First-principles data

## diamond-cubic Ge, H(i)^× defect, 32-atom supercell
DFT (PBEsol) results
maximum atomic displacement in the host lattice: 0.455 Å